PW91 run on hexagonal close-packed Pd finished: density of states within about 0.2 eV of the Fermi level = 2.291 states/eV per atom, mean Fermi velocity = 2.314 10⁵ m/s
DFT (PBEsol) run on Mg2Pb (P-3m1) finished: density of states within about 0.2 eV of the Fermi level = 0.324 states/eV per atom, mean Fermi velocity = 10.40 10⁵ m/s
DFT (PBE) run on rhombohedral PdFe(11-20) (R-3m), 6.8 Å thick layer finished: density of states within about 0.2 eV of the Fermi level = 0.965 states/eV per atom
DFT (PBEsol) run on trigonal SnCdSb2 (P3m1) finished: density of states within about 0.2 eV of the Fermi level = 0.275 states/eV per atom
AM05 run on ZrTiSi2 (Pmn21) finished: density of states within about 0.2 eV of the Fermi level = 0.311 states/eV per atom
DFT (PBEsol) run on CrTe, slab model of the (10-10) surface, roughly 10 Å in thickness, outermost Te sites occupied by Se finished: density of states within about 0.2 eV of the Fermi level = 0.610 states/eV per atom, spin polarisation near the Fermi level = 31.69 %, largest spin moment on one atom = 3.510 μB
RPBE run on MnFePdSi, (110) film, about 8 Å thick, with Cu for the outermost Fe finished: density of states within about 0.2 eV of the Fermi level = 0.477 states/eV per atom, spin polarisation near the Fermi level = -1.77 %, largest spin moment on one atom = 3.891 μB
PW91 run on Ag3Pd, slab model of the (100) surface, approximately 10 Å thick finished: density of states within about 0.2 eV of the Fermi level = 0.289 states/eV per atom